Computed values

Formula; Case; Functional; Remark; Result
InGaZnO4 in a low-density amorphous state at 5.53 g/cm³; metal with a share of the trapped electrons at an O vacancy (charge 0); HSE06 ΔSCF on r2SCAN geometries; "not checked against measurements; a learned potential made the glass; some sites may ionize in a larger cell; some sites include a lasting rearrangement of the glass"; "highest In 3d core-level shift among 26 In sites, relative to the mean In 3d binding energy of the defect-free film 0.60 eV; In 3d XPS BE shift variability between sites where the probed atom is In (1 SD, n = 26) 0.38 eV; mean In 3d core-level binding-energy shift over the 3 sites bonded to 5 O (relative to the In mean in the defect-free film) -0.35 eV"
amorphous In-Ga-Zn-O (In:Ga:Zn = 2:1:3); "In atom (neighbours O at 2.09, 2.14, 2.18, 2.19, 2.20 and 2.39 Å; nearest metal Zn at 2.95 Å), defect-free quenched configuration #5"; LAK ΔSCF on r2SCAN geometries; "not checked against measurements; a learned potential made the glass"; ΔBE(In 3d) relative to the In mean in the defect-free film -0.03 eV